compound & symmetry & case & functional & remark & result \\
\hline
Ga$_2$Ni$_2$Ca & - & (100)-cut slab, around 8 angstroms thick, outermost calcium swapped out for europium & DFT-PBEsol & - & mean density of states in a window of roughly ±0.2 eV centred on E$_F$ 0.845 states/eV per atom; spin polarization near E$_F$ 32.46 %; max. atomic spin moment m$_s$ 6.762 μB \\
Bi$_4$Y$_5$Se & No. 87 & (1 1 0) surface, thickness t = 13.7 Å & DFT-r2SCAN & - & mean density of states in a window of roughly ±0.2 eV centred on E$_F$ 0.257 states/eV per atom \\
AlCu$_2$Ba & No. 59 & (0 1 0) surface, thickness t = 3.5 Å & vdW-DF2 & doubtful & mean density of states in a window of roughly ±0.2 eV centred on E$_F$ 0.673 states/eV per atom \\
WIr3 & Pmmn & (100) surface, 8.7 Å film & r2SCAN+SOC & - & mean density of states in a window of roughly ±0.2 eV centred on E$_F$ 0.706 states/eV per atom \\
Ga$_4$La$_9$ & No. 87 & (1 0 1) surface, thickness t = 14.0 Å & DFT-HSE06 & - & mean density of states in a window of roughly ±0.2 eV centred on E$_F$ 0.833 states/eV per atom \\
Rh$_3$RuHf$_4$ & No. 139 & (1 0 0) surface, thickness t = 11.3 Å & DFT (LDA) & - & mean density of states in a window of roughly ±0.2 eV centred on E$_F$ 0.611 states/eV per atom \\
Cu$_2$V & No. 191 & (10$\bar{1}$0) surface, thickness t = 17.9 Å & DFT-r2SCAN & - & mean density of states in a window of roughly ±0.2 eV centred on E$_F$ 0.696 states/eV per atom \\
ZnPtSr & No. 187 & (11$\bar{2}$0) surface, thickness t = 8.6 Å & DFT-HSE06 & doubtful & mean density of states in a window of roughly ±0.2 eV centred on E$_F$ 0.396 states/eV per atom \\
L12 PdCo$_3$ & - & (1 1 1) surface, thickness t = 6.2 Å & DFT-r2SCAN & - & mean density of states in a window of roughly ±0.2 eV centred on E$_F$ 0.898 states/eV per atom; spin polarization near E$_F$ -70.60 %; max. atomic spin moment m$_s$ 2.056 μB \\
Ga$_3$Ti$_5$ & No. 140 & (1 0 1) surface, thickness t = 11.1 Å & DFT-r2SCAN & doubtful & mean density of states in a window of roughly ±0.2 eV centred on E$_F$ 0.629 states/eV per atom; spin polarization near E$_F$ 11.49 %; max. atomic spin moment m$_s$ 1.266 μB \\
GaLa$_5$Se$_4$ & No. 87 & (1 0 0) surface, thickness t = 4.8 Å & DFT-HSE06 & - & mean density of states in a window of roughly ±0.2 eV centred on E$_F$ 0.549 states/eV per atom \\
CuTiHf & No. 129 & (1 1 0) surface, thickness t = 10.8 Å & DFT-HSE06 & - & mean density of states in a window of roughly ±0.2 eV centred on E$_F$ 0.718 states/eV per atom \\